Computed values

| Formula | Space group | Case | Method | Remark | Result | measured |
|---|---|---|---|---|---|---|
| ZrPtSi | P-62m, no. 189 | - | PET-MAD-S 1.6+D3(BJ) (machine-learned potential) | - | G_Hill 81.81 GPa; Young's modulus (Voigt–Reuss–Hill average) 212.3 GPa; stiffness matrix element C11 284.4 GPa; stiffness matrix element C12 119.4 GPa; stiffness matrix element C13 127.8 GPa; stiffness matrix element C33 257.4 GPa | - |
| Au6Sn2Bi3Sb | Amm2 | - | DFT-r2SCAN | - | theoretical VBM–CBM gap 0.00 eV | - |
| LaRuSn | - | (001) slab, around 10 Å in thickness, indices relative to the ordered structure's axes, outermost La exchanged for Ce | HSEsol | - | theoretical VBM–CBM gap 0.00 eV | - |
| vanadium monoxide (VO) | R-3m, no. 166 | (11-20) surface plane, film 9.2 angstroms in thickness | DFT-r2SCAN | doubtful | surface energy per unit area 0.31 J/m^2 | - |
| C49 zirconium disilicide | - | Fe dopant on a Si site (Fe_Si) (next to 2 Si and 6 Zr), 1-in-36 replacement | rMS-RPBEl | doubtful: it includes the strain energy of another functional's geometry | substitution energy E_sub 0.79 eV | - |
| δ′-NbN | P63/mmc | - | DFT-PBEsol | - | electronic density of states near the Fermi level (within about 0.4 eV) 0.218 states/eV per atom | - |
| Fe3Pt5Co2 | P2/m, no. 10 | - | MACE-MPA-0 (machine-learned potential) | - | θD from elastic constants 349.7 K | - |
| cubic titanium trialuminide(111) slab | - | film 4.6 angstroms in thickness | DFT-HSE06 | doubtful | theoretical minimum direct band gap 0.531 eV | - |
| orthorhombic SrCuO2 | - | Zr dopant on a Cu site (Zr_Cu), 1-in-8 replacement | DFT-HSE06 | doubtful: the cells may differ in a second way, such as a distortion that only some of them made, so their differences needn't come from the stated change | substitution energy E_sub -6.03 eV | - |
| In3GaS4Te2 | Cm, no. 8 | neutral Te antisite on the S site (Te_S) (site 2 of 4), 30-atom cell, chemical potentials of the pure elements | DFT-HSE06 | doubtful: it includes the strain energy of another functional's geometry | E_f 0.49 eV | - |
| rhombohedral antimony | R-3m, no. 166 | substitutional Ti impurity (Ti_Sb), 1-in-32 replacement | HISS | - | electronic density of states near the Fermi level (within about 0.4 eV) 0.343 states/eV per atom | - |
| Ti2VAu | P42/mmc | neutral V-on-Ti antisite, 32-atom cell | DFT-r2SCAN | - | mean outward displacement of first-shell atoms from the defect site -0.021 Å; maximum atomic displacement in the host lattice 0.075 Å | - |
| Zr2Co3Si4 | Cmce, no. 64 | - | DFT-r2SCAN | - | cell volume per atom 13.3 Å3/atom | - |
| calcium fluoride (CaF2) | Fm-3m, no. 225 | (311) surface plane, film 11.4 angstroms in thickness | DFT-r2SCAN | - | surface energy per unit area 1.13 J/m^2 | CaF2 (Fm-3m): surface energy = 0.45 J/m² (experimental) |
| CsKSc2Te4 | C2/m, no. 12 | - | DFT-HSE06 | - | theoretical VBM–CBM gap 1.65 eV | - |
| LiGeBiTe3 | P3m1, no. 156 | neutral Li vacancy (V_Li), 24-atom cell, chemical potentials of the pure elements | DFT-r2SCAN | - | E_f 2.01 eV | - |